Calculated properties

## SbTeI (antimony telluride iodide) in P3m1, no. 156
G0W0 with spin-orbit coupling results
calculated energy band gap: 0.90 eV
experiment: SbTeI (phase not stated): optical gap 1.25 eV (along c, light polarised E parallel to c)